{"compound": "amorphous SiO2 surface with an OH density of 4.1 nm⁻²", "system": "reaction O-H* + Mn(iPr-amd)2 → O-Mn(iPr-amd)* + HiPr-amd (Mn(iPr-amd)2 = bis(N,N'-diisopropylacetamidinato)manganese), simulation cell cross-section 1.45 nm²", "method": "r²SCAN+rVV10", "remark": "not checked against measurements; one patch of a glass that a learned potential made; the slab has a lower form", "adsorbed-product state energy with respect to the isolated reactants [eV]": -2.23, "reaction energy including product desorption, relative to the separated reactants [eV]": -0.43, "E(separated products) − E(separated reactants), with the surface annealed [eV]": -0.64, "product desorption energy [eV]": 1.80}
{"compound": "bare Co(0001)", "system": "reaction C2H5O* → C2H4O + H* at a full inhibitor layer of ethanol (bound by EtOH → C2H5O* + ½ H2; 5.4 per nm²), 1.47 nm² cell", "method": "transition-state theory on optB88-vdW//r²SCAN+rVV10", "remark": "r2SCAN+rVV10 missed its lab check on layers' densities and losses", "Arrhenius activation energy in the forward direction at 250 °C [eV]": 0.93, "base-10 logarithm of the forward rate constant in s⁻¹ at 250 °C": 4.2, "log10 kr (reverse reaction, kr in s⁻¹) at 250 °C": 10.9}